First-principles data

r2SCAN+rVV10 predicts that a free-standing (-111) film of 6 cation layers cut from monoclinic (P21/c) ZrO2 (bare, doped with 1 Sr for Zr and 1 O vacancy per 44 Å² cell, dopants in the second cation layer) (remark: this method missed its lab check; includes a move of the O vacancy to the surface) has a segregation energy from the film's middle (negative if favorable) of -0.793 eV per Sr.